Computed values

With PBEsol+D3, we obtain for a neutral Mg-site vacancy (site 1 of 2) in MgZn2O3 in Cm, no. 8 (36-atom host supercell, chemical potentials taken from the elemental phases) (remark: doubtful: it includes the strain energy of another functional's geometry) an E_form of 8.94 eV. Calculations on AlB2 in P6/mmm with WC (remark: doubtful: it includes the strain energy of another functional's geometry) yield a ΔHf of -0.07 eV per atom. When it is measured, the formation enthalpy is -66.94 kJ/mol, or -0.2313 eV/atom (298 K). With DFT-PBE, we obtain for orthorhombic ZnSb(010) surface (film thickness 7.8 Å) a CBM depth below vacuum of 4.34 eV. With DFT-PBEsol, we obtain for a thin film exposing the (110) face of LaSe (approx. thickness 8 Å, Lu instead of the outermost La) a mean NN distance of 2.838 Å, a thickness d from the bottommost to the topmost atom of 6.341 Å and a distance from a substituted site to the nearest host atom in the film of 2.674 Å.